Calculated properties

monoclinic In₂SeS (Pm), 2D form, 2-layer-thick film
functional: HSE06@PBE
ionization energy: 6.3 eV

monoclinic PtSnS₂Se₂ (Pm), 2D form, 2-layer-thick film
functional: PBE+D3(BJ)
remark: doubtful
ionization energy: 5.9 eV

monoclinic Sb₄SeTe₅ (C2/m), 2D form, 1-layer slab
functional: r2SCAN+rVV10
ionization energy: 5.1 eV

PtS2 (P-3m1), sheet, 4 layers
functional: PBE+D3(BJ)
ionization energy: 5.3 eV

rhombohedral Al₂CS (R3m), (112̄0) face, thickness t = 10.4 Å
functional: r²SCAN
ionization energy: 4.8 eV

orthorhombic Si₂N₂O (Cmc2₁), (110) face, thickness t = 4.7 Å
functional: HSE06@PBE
ionization energy: 7.7 eV

Ga2SeS (P-3m1), sheet, 4 layers
functional: PBE+D3(BJ)
ionization energy: 5.6 eV

tetragonal HfO₂ (P4₂/nmc), (100) face, thickness t = 5.4 Å
functional: PBE
ionization energy: 4.7 eV

trigonal AlGaBAs₃ (P3m1), (112̄0) face, thickness t = 9.6 Å
functional: PBE
ionization energy: 5.0 eV

zinc-blende SiGe (F-43m), (110) surface, 3.9 Å film, hydrogen-capped
functional: PW91
ionization energy: 5.1 eV

orthorhombic GaAl₂P₂As (Imm2), (010) face, thickness t = 7.9 Å
functional: PBE
ionization energy: 5.4 eV

InAl₅Se₄S₂, 2D form
functional: r²SCAN
remark: doubtful
ionization energy: 5.9 eV